Simulation summary

Calculations on the 3rd TS for Sn-O cleavage with HF$_{2}$⁻(aq) as the etching species and the Sn(OH)$_{3}$-OSn(OH)$_{3}$ cluster standing in for SnO$_{2}$ (4 further explicit waters, etchant at 1 mol/L, a path on which the metal first binds the new group; at this point: Sn-O breaks) with ωB97M-V/SMD//B3LYP-D4 yield a Wiberg bond order between the central Sn and the leaving O of 0.05, an IAO net charge q(Sn) of the central atom of 2.03 e and an intrinsic atomic orbital (IAO) charge of the departing oxygen of -0.90 e.